DFT results

We ran DFT (r2SCAN) on Cu2CdPbO2Te2 (Fmm2) (at 2 GPa) (remark: without LO-TO splitting) and found that its ω_max(Γ) is 487 1/cm. When B3 BeTe (-2.25% uniaxial strain along [110]) is calculated with DFT (r2SCAN), the theoretical density is 5.067 g/cm3, the mean nearest-neighbor separation is 2.431 angstrom, the shortest bond length from Be to its first coordination sphere is 2.431 angstrom, the d_max from Be to its first coordination shell is 2.451 angstrom and the average strain perpendicular to the loading direction is 0.445 %. In the lab, unstrained BeTe (zincblende, F-43m) shows a density of 5.09 g/cm³ (calculated (X-ray) density). We ran DFT (LDA) on Pt3Cd (R-3m) and found that its electronic DOS in a window of about ±0.4 eV centered on the Fermi energy is 0.808 states/eV per atom. We ran DFT-PBEsol on CaLaS2 (P4/mmm) and found that its electronic DOS in a window of about ±0.2 eV centered on the Fermi energy is 0.305 states/eV per atom, its average vF is 7.436 10⁵ m/s, its Hill-averaged shear modulus GH is 44.16 GPa, its isotropic Young's modulus in the Voigt–Reuss–Hill (VRH) scheme is 111.0 GPa, its elastic stiffness c11 is 133.3 GPa and its elastic stiffness c12 is 74.99 GPa. When Na2LiRhCl6 (R3) (+0.8% uniaxial strain along [0001]) is calculated with hybrid DFT (HSE06), the calculated Eg is 3.7 eV. We ran DFT (LDA) on K2TlInO4 (P2/m) and found that its volume per atom is 15 Å³ per atom. We ran DFT (r2SCAN) on MgCdSn2P4 (I-4) and found that its formation enthalpy is -0.3 eV per atom. We ran PET-OMAD-S (machine-learned potential) on ZnHgS2 (Pmn21) (+0.75% biaxial strain in the (001) plane) and found that its elastic strain energy is 0.627 meV atom⁻¹ and its half-trace of the in-plane stress tensor (compression negative) is 0.585 GPa.